First-principles data

Calculations on monoclinic Na2FeCO7S (P21/m, No. 11) with r2SCAN+U shifted to the HSE06 gap yield an onset of direct absorption at 1 per μm of 5.27 eV, a theoretical onset above band gap of 1.05 eV, an onset of direct absorption at 10 per μm of 5.32 eV, a direct absorption at 589 nm of 0.00 per μm and an efficiency of an ideal solar cell 0.5 μm thick by direct absorption of 0.0 %.
With r2SCAN+rVV10 shifted to the HSE06 gap, we obtain for C28H18Br4CoF2N2O2 (C2) an onset of direct absorption at 1 per μm of 3.13 eV, a theoretical onset above band gap of 0.15 eV, an onset of direct absorption at 10 per μm of 4.12 eV, a direct absorption at 589 nm of 0.00 per μm and an efficiency of an ideal solar cell 0.5 μm thick by direct absorption of 1.1 %.
Calculations on orthorhombic TiCr2La2RaO9 (Cmmm, No. 65) with r2SCAN+U shifted to the HSE06 gap yield an onset of direct absorption at 1 per μm of 3.49 eV, a theoretical onset above band gap of 0.04 eV, an onset of direct absorption at 10 per μm of 3.95 eV, a direct absorption at 589 nm of 0.00 per μm and an efficiency of an ideal solar cell 0.5 μm thick by direct absorption of 1.3 %.
Calculations on rhombohedral Re2MgSr4O12 (R-3m, No. 166) with r2SCAN shifted to the HSE06 gap yield an onset of direct absorption at 1 per μm of 3.34 eV, a theoretical onset above band gap of 0.15 eV, an onset of direct absorption at 10 per μm of 3.69 eV, a direct absorption at 589 nm of 0.00 per μm and an efficiency of an ideal solar cell 0.5 μm thick by direct absorption of 1.9 %.
Calculations on monoclinic MgPb2O2Cl2 (C2/m, No. 12) with r2SCAN+rVV10 shifted to the HSE06 gap yield an onset of direct absorption at 1 per μm of 3.77 eV, a theoretical onset above band gap of 0.12 eV, an onset of direct absorption at 10 per μm of 4.77 eV, a direct absorption at 589 nm of 0.00 per μm and an efficiency of an ideal solar cell 0.5 μm thick by direct absorption of 0.3 %.
With r2SCAN+rVV10 shifted to the HSE06 gap, we obtain for Ba2AgGaS4 (P21/c) an onset of direct absorption at 1 per μm of 3.14 eV, a theoretical onset above band gap of 0.17 eV, an onset of direct absorption at 10 per μm of 3.70 eV, a direct absorption at 589 nm of 0.00 per μm and an efficiency of an ideal solar cell 0.5 μm thick by direct absorption of 3.3 %.
With r2SCAN shifted to the HSE06 gap, we obtain for CaBi2F8 (C2/m) an onset of direct absorption at 1 per μm of 6.37 eV, a theoretical onset above band gap of 0.50 eV, an onset of direct absorption at 10 per μm of 6.44 eV, a direct absorption at 589 nm of 0.00 per μm and an efficiency of an ideal solar cell 0.5 μm thick by direct absorption of 0.0 %.
With r2SCAN+rVV10 shifted to the HSE06 gap, we obtain for Hg3GeTe2F6 (C2/m) an onset of direct absorption at 1 per μm of 3.36 eV, a theoretical onset above band gap of 0.25 eV, an onset of direct absorption at 10 per μm of 3.48 eV, a direct absorption at 589 nm of 0.00 per μm and an efficiency of an ideal solar cell 0.5 μm thick by direct absorption of 1.7 %.
With r2SCAN+U shifted to the HSE06 gap, we obtain for rhombohedral W2CoLa2Ba2O12 (R-3m, No. 166) an onset of direct absorption at 1 per μm of 3.59 eV, a theoretical onset above band gap of 0.47 eV, an onset of direct absorption at 10 per μm of 3.77 eV, a direct absorption at 589 nm of 0.00 per μm and an efficiency of an ideal solar cell 0.5 μm thick by direct absorption of 1.0 %.
Calculations on hexagonal Ni2SrBaO6 (P-6m2, No. 187) with r2SCAN+U shifted to the HSE06 gap yield an onset of direct absorption at 1 per μm of 3.29 eV, a theoretical onset above band gap of 0.19 eV, an onset of direct absorption at 10 per μm of 3.61 eV, a direct absorption at 589 nm of 0.00 per μm and an efficiency of an ideal solar cell 0.5 μm thick by direct absorption of 2.2 %.
With r2SCAN shifted to the HSE06 gap, we obtain for monoclinic AgKRbH3 (P21/m, No. 11) an onset of direct absorption at 1 per μm of 3.34 eV, a theoretical onset above band gap of 0.12 eV, an onset of direct absorption at 10 per μm of 3.69 eV, a direct absorption at 589 nm of 0.00 per μm and an efficiency of an ideal solar cell 0.5 μm thick by direct absorption of 1.9 %.
Calculations on monoclinic SnY2Rb2O6 (C2/m, No. 12) with r2SCAN shifted to the HSE06 gap yield an onset of direct absorption at 1 per μm of 5.00 eV, a theoretical onset above band gap of 0.27 eV, an onset of direct absorption at 10 per μm of 5.54 eV, a direct absorption at 589 nm of 0.00 per μm and an efficiency of an ideal solar cell 0.5 μm thick by direct absorption of 0.0 %.
Calculations on tetragonal InCuLiF6 (P42nm, No. 102) with r2SCAN shifted to the HSE06 gap yield an onset of direct absorption at 1 per μm of 4.49 eV, a theoretical onset above band gap of 0.03 eV, an onset of direct absorption at 10 per μm of 6.23 eV, a direct absorption at 589 nm of 0.00 per μm and an efficiency of an ideal solar cell 0.5 μm thick by direct absorption of 0.0 %.
Calculations on hexagonal NaAsO3NH3 (P63, No. 173) with r2SCAN shifted to the HSE06 gap yield an onset of direct absorption at 1 per μm of 6.34 eV, a theoretical onset above band gap of 0.42 eV, an onset of direct absorption at 10 per μm of 6.73 eV, a direct absorption at 589 nm of 0.00 per μm and an efficiency of an ideal solar cell 0.5 μm thick by direct absorption of 0.0 %.
Calculations on orthorhombic Cu2RbBr2Cl (Cmcm, No. 63) with r2SCAN+rVV10 shifted to the HSE06 gap yield an onset of direct absorption at 1 per μm of 3.77 eV, a theoretical onset above band gap of 0.29 eV, an onset of direct absorption at 10 per μm of 5.12 eV, a direct absorption at 589 nm of 0.00 per μm and an efficiency of an ideal solar cell 0.5 μm thick by direct absorption of 0.7 %.
Calculations on YBi(PO4)2 (I-4m2) with r2SCAN shifted to the HSE06 gap + SOC yield an onset of direct absorption at 1 per μm of 5.05 eV, a theoretical onset above band gap of 0.07 eV, an onset of direct absorption at 10 per μm of 5.16 eV, a direct absorption at 589 nm of 0.00 per μm and an efficiency of an ideal solar cell 0.5 μm thick by direct absorption of 0.0 %.
Calculations on orthorhombic Zn2BaO3 (Immm, No. 71) with r2SCAN shifted to the HSE06 gap yield an onset of direct absorption at 1 per μm of 3.76 eV, a theoretical onset above band gap of 0.60 eV, an onset of direct absorption at 10 per μm of 4.85 eV, a direct absorption at 589 nm of 0.00 per μm and an efficiency of an ideal solar cell 0.5 μm thick by direct absorption of 0.3 %.
With r2SCAN+U+rVV10 shifted to the HSE06 gap, we obtain for trigonal MoMnCsCl6 (P312, No. 149) an onset of direct absorption at 1 per μm of 4.19 eV, a theoretical onset above band gap of 0.53 eV, an onset of direct absorption at 10 per μm of 5.61 eV, a direct absorption at 589 nm of 0.00 per μm and an efficiency of an ideal solar cell 0.5 μm thick by direct absorption of 0.0 %.
Calculations on trigonal Rb3I2Br (P-3m1, No. 164) with r2SCAN+rVV10 shifted to the HSE06 gap yield an onset of direct absorption at 1 per μm of 4.92 eV, a theoretical onset above band gap of 0.04 eV, an onset of direct absorption at 10 per μm of 5.92 eV, a direct absorption at 589 nm of 0.00 per μm and an efficiency of an ideal solar cell 0.5 μm thick by direct absorption of 0.0 %.
Calculations on monoclinic CaNa4Ge2Se6 (C2, No. 5) with r2SCAN+rVV10 shifted to the HSE06 gap yield an onset of direct absorption at 1 per μm of 2.83 eV, a theoretical onset above band gap of 0.02 eV, an onset of direct absorption at 10 per μm of 3.30 eV, a direct absorption at 589 nm of 0.00 per μm and an efficiency of an ideal solar cell 0.5 μm thick by direct absorption of 6.5 %.
With r2SCAN shifted to the HSE06 gap, we obtain for orthorhombic UCs2F8 (Imm2, No. 44) an onset of direct absorption at 1 per μm of 4.65 eV, a theoretical onset above band gap of 0.02 eV, an onset of direct absorption at 10 per μm of 4.75 eV, a direct absorption at 589 nm of 0.00 per μm and an efficiency of an ideal solar cell 0.5 μm thick by direct absorption of 0.0 %.
With r2SCAN shifted to the HSE06 gap, we obtain for triclinic RbPuAs2O8 (P-1, No. 2) an onset of direct absorption at 1 per μm of 3.01 eV, a theoretical onset above band gap of 0.32 eV, an onset of direct absorption at 10 per μm of 3.68 eV, a direct absorption at 589 nm of 0.00 per μm and an efficiency of an ideal solar cell 0.5 μm thick by direct absorption of 4.4 %.
Calculations on monoclinic PtCoNd2O6 (P21/c, No. 14) with r2SCAN+U shifted to the HSE06 gap (remark: 4f levels left out) yield an onset of direct absorption at 1 per μm of 3.67 eV, a theoretical onset above band gap of 0.37 eV, an onset of direct absorption at 10 per μm of 3.89 eV, a direct absorption at 589 nm of 0.00 per μm and an efficiency of an ideal solar cell 0.5 μm thick by direct absorption of 0.7 %.
With r2SCAN+rVV10 shifted to the HSE06 gap, we obtain for monoclinic C5H5AlBr3N (P21/c, No. 14) an onset of direct absorption at 1 per μm of 4.76 eV, a theoretical onset above band gap of 0.05 eV, an onset of direct absorption at 10 per μm of 5.14 eV, a direct absorption at 589 nm of 0.00 per μm and an efficiency of an ideal solar cell 0.5 μm thick by direct absorption of 0.0 %.
With r2SCAN shifted to the HSE06 gap, we obtain for monoclinic AlNaH3BP2O10 (C2/c, No. 15) an onset of direct absorption at 1 per μm of 8.72 eV, a theoretical onset above band gap of 0.70 eV, an onset of direct absorption at 10 per μm of 9.60 eV, a direct absorption at 589 nm of 0.00 per μm and an efficiency of an ideal solar cell 0.5 μm thick by direct absorption of 0.0 %.
Calculations on monoclinic BaTi2P4O14 (C2/c, No. 15) with r2SCAN+U shifted to the HSE06 gap yield an onset of direct absorption at 1 per μm of 3.31 eV, a theoretical onset above band gap of 0.35 eV, an onset of direct absorption at 10 per μm of 5.99 eV, a direct absorption at 589 nm of 0.00 per μm and an efficiency of an ideal solar cell 0.5 μm thick by direct absorption of 1.3 %.
Calculations on triclinic C11H18CdO10 (P-1, No. 2) with r2SCAN+rVV10 shifted to the HSE06 gap yield an onset of direct absorption at 1 per μm of 4.97 eV, a theoretical onset above band gap of 0.04 eV, an onset of direct absorption at 10 per μm of 5.00 eV, a direct absorption at 589 nm of 0.00 per μm and an efficiency of an ideal solar cell 0.5 μm thick by direct absorption of 0.0 %.
With r2SCAN+rVV10 shifted to the HSE06 gap, we obtain for triclinic C13H15N3O2S (P-1, No. 2) an onset of direct absorption at 1 per μm of 5.29 eV, a theoretical onset above band gap of 0.04 eV, an onset of direct absorption at 10 per μm of 5.30 eV, a direct absorption at 589 nm of 0.00 per μm and an efficiency of an ideal solar cell 0.5 μm thick by direct absorption of 0.0 %.
With r2SCAN shifted to the HSE06 gap, we obtain for hexagonal Ti3Ca2O8 (P63mc, No. 186) an onset of direct absorption at 1 per μm of 4.46 eV, a theoretical onset above band gap of 0.29 eV, an onset of direct absorption at 10 per μm of 4.50 eV, a direct absorption at 589 nm of 0.00 per μm and an efficiency of an ideal solar cell 0.5 μm thick by direct absorption of 0.0 %.
Calculations on orthorhombic Al2AgOCl5 (Pbca, No. 61) with r2SCAN shifted to the HSE06 gap yield an onset of direct absorption at 1 per μm of 5.67 eV, a theoretical onset above band gap of 0.69 eV, an onset of direct absorption at 10 per μm of 6.72 eV, a direct absorption at 589 nm of 0.00 per μm and an efficiency of an ideal solar cell 0.5 μm thick by direct absorption of 0.0 %.
Calculations on trigonal Sr6N3Br2Cl (P-3m1, No. 164) with r2SCAN shifted to the HSE06 gap yield an onset of direct absorption at 1 per μm of 2.95 eV, a theoretical onset above band gap of 0.02 eV, an onset of direct absorption at 10 per μm of 3.66 eV, a direct absorption at 589 nm of 0.00 per μm and an efficiency of an ideal solar cell 0.5 μm thick by direct absorption of 5.1 %.
With r2SCAN shifted to the HSE06 gap, we obtain for monoclinic ZrNaRbO3 (C2/c, No. 15) an onset of direct absorption at 1 per μm of 5.88 eV, a theoretical onset above band gap of 0.53 eV, an onset of direct absorption at 10 per μm of 6.20 eV, a direct absorption at 589 nm of 0.00 per μm and an efficiency of an ideal solar cell 0.5 μm thick by direct absorption of 0.0 %.